compound	system	theory	remark	binding energy per atom against isolated adatoms (positive if bound) [eV]	energy to detach one atom as an isolated adatom [eV]
3-atom Sn cluster on the clean buckled-dimer Si(100)-p(2×2) surface	lowest-energy structure found, unreacted with the surface	DFT-PBEsol	the same calculation in r2SCAN+rVV10 missed its lab check; may include a change of the surface itself	0.32	0.53